DFT results

Formula	Space group	System	Functional	Remark	Strain normal to the (001) plane [%]
Cs2SeCl4Br2	I4/mmm, no. 139	+1.5% (001) biaxial strain	r²SCAN	-	-1.540
Al3Cu3NbTa	P4mm, no. 99	+3% (001) biaxial strain	r²SCAN	-	-3.359
Ni2CuAl	I4/mmm	-1% biaxial strain in the (001) plane	r²SCAN	-	1.517
MgNiO2	I41/amd	+1% biaxial strain in the (001) plane	HSE06	not the ground state	-0.625
SnCaS2	P4/mmm, no. 123	-3% (001) biaxial strain	r²SCAN	-	0.920
chalcopyrite TlCuTe2	-	-0.5% (001) biaxial strain	r²SCAN	-	0.615
MgCsRbBrCl3	I4mm, no. 107	+3% (001) biaxial strain	HSE06	-	-2.069
PdNaCsH2	I4mm, no. 107	+0.75% (001) biaxial strain	r²SCAN	-	-0.291
T′-La2CuO4	I4/mmm	-2% biaxial strain in the (001) plane	r²SCAN	-	1.369
Bi2TmO4Br	P4/mmm, no. 123	-0.75% (001) biaxial strain	PBEsol	-	0.623
Pd2PtSn	P4/mmm	-3% biaxial strain in the (001) plane	r²SCAN	-	3.532
chalcopyrite ZnGeSb2	I-42d, no. 122	-1.5% (001) biaxial strain	r²SCAN	-	1.369
beta-cristobalite SiO2	I-42d	-0.8% biaxial strain in the (001) plane	HSE06	-	0.338
Al2PdIr2FeTi2	P-4m2, no. 115	+2% (001) biaxial strain	r²SCAN	-	-3.501
chalcopyrite CdGeP2	I-42d	+1% biaxial strain in the (001) plane	HSE06	-	-1.147
SrNiRuGe2	I-4m2	-1.5% biaxial strain in the (001) plane	r²SCAN	-	2.170
tetragonal MnN	-	+2.4% (001) biaxial strain	r²SCAN	-	-1.109
BiGd2O2	I4/mmm, no. 139	-2% (001) biaxial strain	PBEsol	-	1.392
BaCa4Cd	P4/mmm	-1.5% biaxial strain in the (001) plane	r²SCAN	-	2.013
scheelite ZrGeO4	-	+0.75% (001) biaxial strain	HSE06	-	-0.642
YFe2Ga2C	P4/mmm	+3% biaxial strain in the (001) plane	r²SCAN	-	-1.897
InGa2AlP4	P-42m	+0.5% biaxial strain in the (001) plane	r²SCAN	-	-0.462
Sc2Sr3O6	I4/mmm, no. 139	-2.4% (001) biaxial strain	r²SCAN	-	1.791
RhTa5	P4/mmm, no. 123	+1% (001) biaxial strain	r²SCAN	-	-1.080
SrCu2O2	I41/amd	+0.5% biaxial strain in the (001) plane	r²SCAN	-	-0.329
YSc2InN4	P4mm	+0.75% biaxial strain in the (001) plane	r²SCAN	-	-0.556
GaCd2AgTe4	I-42m, no. 121	+0.5% (001) biaxial strain	HSE06	-	-0.647
MgCd2HgSe4	I-42m	+1.2% biaxial strain in the (001) plane	HSE06	-	-1.671
MgBa2F6	I4/mmm, no. 139	+1.5% (001) biaxial strain	r²SCAN	-	-1.535
GaAs	P42/mnm, no. 136	+1.2% (001) biaxial strain	HSE06	-	-0.603
Nb4Ta3	I4/mmm, no. 139	-1.6% (001) biaxial strain	r²SCAN	-	1.978
Sr3Sc2O5S	P4/mmm	+1.5% biaxial strain in the (001) plane	r²SCAN	-	-1.289